DFT results

## Al(Hf) substitutional point defect at the 180° domain wall with (100) wall plane in FE orthorhombic Pca2_1 HfO$_{2}$, with the tetragonal pattern reversed and the polar layers in register, charge -1, defect at (0, 0, 0) of the non-polar parent's cell, one defect per 51 Å² of wall, wall moving with oxygen crossing the cation plane
PBEsol on r2SCAN+rVV10 geometries results
remark: not checked against measurements; the wall slides freely from some places; uncorrected for its images' field, which can attract the wall
overall energy barrier for the domain wall to pass the defect, easier direction: 0.379 eV
highest overall energy barrier for domain-wall motion past the defect in the harder direction: 0.546 eV

## gas-phase reaction CH3CH2SH + Si(OH)(OSiH3)3 → H2O + Si(OSiH3)3(SCH2CH3), second reactant: a molecular model of a lone silanol; surface modeled: silica
ωB97X-D3(BJ) results
length of the first reactant's hydrogen–sulfur bond undergoing reaction: 1.34 Å
Mayer bond order of the reacting H-S bond in the first reactant: 0.97
bond distance d(Si–O) (reactant 2, reacting bond): 1.63 Å
BO_Mayer(Si–O) of the reacting bond in reactant 2: 1.34
Hirshfeld charge q(Si) at the reaction centre of the second reactant: 0.61 e

## gas-phase reaction Te(OH) → Te + OH
PBE0-D3(BJ) results
remark: not checked against measurements; spin-orbit coupling is treated only roughly
reaction enthalpy for bond cleavage at 298 K: 248.4 kJ mol⁻¹
molar reaction entropy Δ_rS_m at 298 K and 1 bar: 106 J/(mol K)

## Zr–O bond cleavage in Zr(OH)$_{2}$F-OZr(OH)$_{3}$ (a cluster model of ZrO$_{2}$) by HCl in aqueous solution, 3 more waters included explicitly, 1 mol dm⁻³ etchant with its components already associated, metal first takes up the new ligand
PBE0-D3(BJ)/SMD//B3LYP-D4 results
remark: this method missed its lab check; the metal has fewer neighbors than in many solids, so may react far more easily than its film; the metal may hold too few waters; ωB97M-V's barriers on metals are below measured ones; forms with a further bridge, which can be much lower, were left out
activation free energy at 25 °C (largest rise from the reactants or any earlier minimum): 46.2 kJ mol⁻¹
log10 of the pseudo-first-order Eyring rate constant per bond in s⁻¹ at 25 °C and 1 mol/L preassociated etchant: 4.7